Simulation summary

amorphous InGaZnO4 cooled from the melt at 270 K/ps, O atom (bonded to 1 In, 1 Ga and 1 Zn at 1.84 to 2.14 Å), defect-free, quenched sample 4; LAK on r²SCAN geometries (remark: such values missed their lab check; a learned potential made the glass); ¹⁷O NMR quadrupolar coupling parameter C_Q 3.79 MHz